{"compound": "ZrNbMo", "space_group": "Imma", "system": "W_{Mo}, dopant: W, 25%", "method": "PBEsol", "DOS within ~0.4 eV of EF [states/eV per atom]": 1.044}
{"compound": "Bi₆Se₄S₂Te₃", "space_group": "Cm", "method": "rev-vdW-DF2", "me* [m_0]": 0.17}
{"compound": "Sb₆S₂Te₇", "space_group": "P1̄", "system": "neutral v_{Te} (site 2 of 4), 30-atom simulation cell, with respect to the elemental phases", "method": "vdW-DF-cx", "remark": "doubtful: it includes the strain energy of another functional's geometry", "formation energy [eV]": 1.5}
{"compound": "Rh₇In₃", "space_group": "C2/m", "method": "rMS-RPBEl", "remark": "doubtful: it includes the strain energy of another functional's geometry", "ΔEf [eV atom⁻¹]": -0.2}
{"compound": "HfCuGe2", "space_group": "P4/nmm", "method": "PET-OMAD-S (machine-learned potential)", "ΔEf [eV atom⁻¹]": -0.5}
{"compound": "Ta₆NbCo₆", "space_group": "R3̄m", "system": "(101̄1) face, 4.2 Å thick film", "method": "HSE06", "remark": "doubtful: it includes the strain energy of another functional's geometry", "surface energy [J/m^2]": 2.5}
{"compound": "HfMoSb₄", "space_group": "Cm", "system": "neutral Mo_{Hf}, 48-atom simulation cell, with respect to the elemental phases", "method": "r²SCAN+D3(BJ)", "formation energy [eV]": 1.7}
{"compound": "Pt₆Ni₅Al", "space_group": "C2/m", "method": "EAM (force field)", "cell volume per atom [A^3/atom]": 13}
{"compound": "ZrPdSi", "space_group": "Pnma", "system": "neutral Agᵢ, 24-atom simulation cell, with respect to the elemental phases", "method": "r²SCAN+SOC", "remark": "doubtful: it includes the strain energy of another functional's geometry", "formation energy [eV]": 6.1}
{"compound": "Ba3LaS4", "space_group": "P2/c", "system": "neutral Ba vacancy (site 2 of 3), 32-atom cell", "method": "TM", "DOS within ~0.4 eV of EF [states/eV per atom]": 0.238}
{"compound": "Mg6CuZn", "space_group": "I4/mmm", "system": "(100) surface, 8.8 Å film", "method": "HISS", "work function [eV]": 3.9}
{"compound": "Sn₂PtS₂Se₄", "space_group": "P3m1", "system": "neutral v_{S} (next to 3 Sn), 36-atom simulation cell, with respect to the elemental phases", "method": "r²SCAN+rVV10", "formation energy [eV]": 1.9}